Computed values

Q: What does PBEsol+DMFT give for MnIr4CuAl2 (No. 123) (using the MnIr4CuGa2 cell parameters)?
A: The largest long-lived d-shell local moment in the paramagnetic state is 3.602 μ_B and the highest instantaneous on-site magnetic moment of the d electrons is 3.769 μ_B.

Q: What does PBEsol+DMFT give for FeCo3Ag (No. 63)?
A: The largest long-lived d-shell local moment in the paramagnetic state is 2.446 μ_B and the highest instantaneous on-site magnetic moment of the d electrons is 2.690 μ_B.

Q: What does PBEsol+DMFT give for Zr2IrCo3 (No. 166)?
A: The largest long-lived d-shell local moment in the paramagnetic state is 0.266 μ_B, the highest instantaneous on-site magnetic moment of the d electrons is 1.498 μ_B and the quasi-particle mass in units of the bare band mass is 1.378.

Task: estimate the PBEsol+DMFT result for MnIr5Al4 (No. 123).
Answer: largest long-lived d-shell local moment in the paramagnetic state 3.802 μ_B and highest instantaneous on-site magnetic moment of the d electrons 3.924 μ_B

Task: estimate the PBEsol+DMFT result for NaAgMnTe2 (No. 8) (at 0.5 gigapascals).
Answer: largest long-lived d-shell local moment in the paramagnetic state 4.807 μ_B and highest instantaneous on-site magnetic moment of the d electrons 4.828 μ_B

Q: What does PBEsol+DMFT give for Ni4Cd3Al (I4/mmm)?
A: The largest long-lived d-shell local moment in the paramagnetic state is 0.080 μ_B, the highest instantaneous on-site magnetic moment of the d electrons is 0.912 μ_B and the quasi-particle mass in units of the bare band mass is 1.340.

Q: What does PBEsol+DMFT give for Ni5Cu2Au2 (No. 71) ((001) in-plane biaxial strain of -1%)?
A: The largest long-lived d-shell local moment in the paramagnetic state is 0.329 μ_B, the highest instantaneous on-site magnetic moment of the d electrons is 1.018 μ_B and the quasi-particle mass in units of the bare band mass is 2.339.

Q: What does PBEsol+DMFT give for Zr4CrCN4 (No. 107)?
A: The largest long-lived d-shell local moment in the paramagnetic state is 3.204 μ_B and the highest instantaneous on-site magnetic moment of the d electrons is 3.431 μ_B.

Q: What does PBEsol+DMFT give for CaLa2RhO6 (No. 148)?
A: The largest long-lived d-shell local moment in the paramagnetic state is 0.809 μ_B and the highest instantaneous on-site magnetic moment of the d electrons is 1.407 μ_B.

Q: What does PBEsol+DMFT give for NiTaF6 (No. 123) (P4/mmm ordered phase, 67% dissimilar pairs)?
A: The largest long-lived d-shell local moment in the paramagnetic state is 1.950 μ_B and the highest instantaneous on-site magnetic moment of the d electrons is 1.964 μ_B.

Task: estimate the PBEsol+DMFT result for neodymium cuprate (No. 139).
Answer: largest long-lived d-shell local moment in the paramagnetic state 0.199 μ_B, highest instantaneous on-site magnetic moment of the d electrons 0.770 μ_B and quasi-particle mass in units of the bare band mass 1.758

Task: estimate the PBEsol+DMFT result for HfZrV2N4 (No. 156).
Answer: largest long-lived d-shell local moment in the paramagnetic state 1.061 μ_B, highest instantaneous on-site magnetic moment of the d electrons 2.087 μ_B and quasi-particle mass in units of the bare band mass 1.870

Task: estimate the PBEsol+DMFT result for AuCoS2 (No. 166).
Answer: largest long-lived d-shell local moment in the paramagnetic state 0.032 μ_B and highest instantaneous on-site magnetic moment of the d electrons 1.259 μ_B

Q: What does PBEsol+DMFT give for Nb4Ru2CoCu (Amm2)?
A: The largest long-lived d-shell local moment in the paramagnetic state is 0.264 μ_B, the highest instantaneous on-site magnetic moment of the d electrons is 1.753 μ_B and the quasi-particle mass in units of the bare band mass is 1.209.

Q: What does PBEsol+DMFT give for AlCo3 (Pm-3m) (+3% biaxial strain in the (001) plane, other dimensions held)?
A: The largest long-lived d-shell local moment in the paramagnetic state is 0.801 μ_B, the highest instantaneous on-site magnetic moment of the d electrons is 1.580 μ_B and the quasi-particle mass in units of the bare band mass is 2.360.

Q: What does PBEsol+DMFT give for Ca2CrO4 (No. 139)?
A: The largest long-lived d-shell local moment in the paramagnetic state is 1.736 μ_B, the highest instantaneous on-site magnetic moment of the d electrons is 2.277 μ_B and the quasi-particle mass in units of the bare band mass is 3.478.